First-principles data

Crystal	Symmetry	Method	Remark	Formation energy referenced to the Immm phases of Ta3Co4Ge2Si2 and Hf3Co4Ge2Si2 [meV atom⁻¹]
Hf2TaCo4Ge2Si2	Imm2	DFT-HSE06	doubtful: it includes the strain energy of another functional's geometry	-10.99